HfO2/SiO2 on Si0.75Ge0.25(001) pseudomorphically strained to Si, mean line of the regular Si atoms inside the amorphous SiO2 on the channel's lower face in a stack by PBEsol on HSE06 geometries (remark: one small model of the interface; the alloy is an ordered stand-in; the frozen core made Si's shifts 12% too large in test molecules) -> standard deviation of the initial-state Si 2p core-level shift across atoms 0.53 eV
a-InGaZnO4 with 6.9 OH/nm², etch step HF(g) → F (on 1 Ga) + H (on 1 O) (HF splitting its H-F bond, starting over Ga and O), 1.16 nm² surface cell by r²SCAN+rVV10 (remark: one patch of a glass that a learned potential made; the surface is metastable, as it has a lower form) -> ZPE(TS) − ZPE(adsorbed state) -0.06 eV, ΔZPE of the transition state relative to the separated reactants 0.02 eV, zero-point correction to the adsorption energy before reaction 0.07 eV, zero-point energy correction to the reaction energy, from separated reactants to product 0.11 eV
monoclinic HfO2 (P2_1/c), oxygen vacancy defect (VO), on O bonded to 4 Hf at 2.20 Å on average, magnetization 1 μB per cell at charge +1 and 0 μB per cell at charge 0, not the lowest-energy form at charge +1 by HISS (remark: the host also self-traps holes; such values missed their lab check) -> photoluminescence linewidth at 0 K for recombination of a valence-band hole with the defect in charge state 0 0.50 eV
CaAuSn (Imm2), r2SCAN structure, axes a < b < c by HSE06 -> ⟨vF⟩ 7.42 ×10⁵ m/s
(001)-oriented anatase TiO2 after surface hydroxylation (4.7 × 10¹⁴ terminal OH groups/cm²), surface Ti atom (bonded to 5 O, and to N of the adsorbate; 1.5 Å below the adsorbate-free surface's top heavy atom) beside the adsorbed product of the step O-H* + O-Ti(NMe2)3* → (O)2Ti(NMe2)2* + HNMe2 (earlier: Ti(NMe2)4 binds at O-H and loses NMe2 as HNMe2), surface coverage 0.78 nm⁻² by r²SCAN+rVV10 (remark: the real surface's full reconstruction is left out; the product may have lower forms) -> smallest bonded Ti–O distance 1.91 Å, longest Ti–O bond length 2.07 Å, interatomic distance of the Ti-N bond (substrate to adsorbate) 2.15 Å
Ba2Mg3Si4 (C2/m), r²SCAN geometry, b < a < c setting by PBEsol -> constant-mean-free-path ρλ (harmonic mean over the three principal axes) 58.5 ×10⁻¹⁶ Ω m²
Zn2SiO4 (amorphous), reaction Si-O + H2O → Si-OH + H-O of one molecule with one Si-O bond, one site selected for a low-lying product, d(Si–O) = 1.59 Å, ∠Si–O–Zn = 145°, attacked Si with 4 O neighbors, leaving O with 1 Si and 1 Zn by r²SCAN on r²SCAN+rVV10 geometries (remark: the same calculation in r2SCAN+rVV10 missed its lab check on reaction energies; a learned potential made the glass; other bonds change too; the search is unsure in glasses with a metal; the molecule splits at another bond first) -> energy change on reaction, starting from the free gas and the gas-free glass (negative when favoured) -1.83 eV
C interstitial at the asymmetric 64° (8 -9 1 12)/(3 2 -5 -18) grain boundary in hcp Ru, site 32 of 106, sorted from most to least stable with an ML potential, 0.8 solute atoms nm⁻² by r²SCAN -> smallest distance between an carbon atom and any ruthenium atom 1.94 Å, C solute Bader net charge -0.79 e, C solute Voronoi volume 9.3 Å3